{"compound": "SSeTi", "system": "two-dimensional (2D) nanosheet", "method": "PBE+D3(BJ)", "lattice constant a [Å]": 3.428, "mean distance to the nearest neighbour [Å]": 2.456, "height between the outermost atoms [Å]": 2.994}
{"compound": "Ga4PAs2Sb", "space_group": "Amm2", "method": "DFT (PBE)", "lattice constant a [Å]": 4.107, "lattice constant b [Å]": 8.229, "lattice constant c [Å]": 11.62, "density [g/cm³]": 4.918, "mean distance to the nearest neighbour [Å]": 2.464, "mean distance from Ga to its 4 nearest neighbours [Å]": 2.518}
{"compound": "intermetallic AgCuNiSn", "space_group": "Pm, monoclinic", "method": "DFT (PBEsol)", "lattice constant a [Å]": 4.976, "lattice constant b [Å]": 4.355, "lattice constant c [Å]": 5.466, "density [g/cm³]": 9.779, "mean distance to the nearest neighbour [Å]": 2.648, "β of the conventional cell [°]": 90.92}
{"compound": "NbS2", "system": "sheet, two layers, turned 180°, S over Nb", "method": "rev-vdW-DF2", "lattice constant a [Å]": 3.324, "mean distance to the nearest neighbour [Å]": 2.477, "height between the outermost atoms [Å]": 9.243, "spacing of the two layers' centres [Å]": 6.106}
{"compound": "CoI2 (cobalt iodide)", "system": "two-dimensional (2D) nanosheet, two layers, parallel, I over I", "method": "rev-vdW-DF2", "lattice constant a [Å]": 3.828, "mean distance to the nearest neighbour [Å]": 2.647, "height between the outermost atoms [Å]": 9.833, "spacing of the two layers' centres [Å]": 6.919}
{"compound": "WS2 (tungsten sulfide)", "system": "two-dimensional (2D) nanosheet, two layers, turned 180°, S over W", "method": "PBE+D3(BJ)", "lattice constant a [Å]": 3.157, "mean distance to the nearest neighbour [Å]": 2.409, "height between the outermost atoms [Å]": 9.236, "spacing of the two layers' centres [Å]": 6.085}
{"compound": "cubic perovskite KNbO3", "method": "DFT (PBE)", "lattice constant a [Å]": 4.026, "density [g/cm³]": 4.582, "mean distance to the nearest neighbour [Å]": 2.180, "mean distance from Nb to its 6 nearest neighbours [Å]": 2.013, "expt.": "a = 4.02 Å (perovskite, cubic perovskite cell), density 4.634 g/cm³ (cubic perovskite, calculated from crystal structure)"}
{"compound": "TiSe2", "system": "sheet, two layers, parallel, Se over Ti", "method": "PBE+D3(BJ)", "lattice constant a [Å]": 3.475, "mean distance to the nearest neighbour [Å]": 2.545, "height between the outermost atoms [Å]": 9.312, "spacing of the two layers' centres [Å]": 6.173}
{"compound": "BaLaSi4", "space_group": "P6/mmm", "method": "DFT (PBEsol)", "lattice constant a [Å]": 4.121, "lattice constant c [Å]": 9.267, "density [g/cm³]": 4.734, "mean distance to the nearest neighbour [Å]": 2.694, "mean distance from Si to its 3 nearest neighbours [Å]": 2.379}
{"compound": "ordered In0.5Ga0.5Se", "system": "two-dimensional (2D) nanosheet, two layers, parallel, Se over Ga", "method": "PBE+D3(BJ)", "lattice constant a [Å]": 3.894, "mean distance to the nearest neighbour [Å]": 2.571, "height between the outermost atoms [Å]": 13.29, "spacing of the two layers' centres [Å]": 8.168}
{"compound": "RbLaZr2O6", "space_group": "Amm2", "method": "DFT (PBE)", "lattice constant a [Å]": 8.388, "lattice constant b [Å]": 5.887, "lattice constant c [Å]": 5.945, "density [g/cm³]": 5.688, "mean distance to the nearest neighbour [Å]": 2.204, "mean distance from Zr to its 6 nearest neighbours [Å]": 2.110}
{"compound": "Bi2SeTe2", "system": "two-dimensional (2D) nanosheet, two layers, parallel, Te over Se", "method": "PBE+D3(BJ)", "lattice constant a [Å]": 4.277, "mean distance to the nearest neighbour [Å]": 3.051, "height between the outermost atoms [Å]": 17.18, "spacing of the two layers' centres [Å]": 9.938}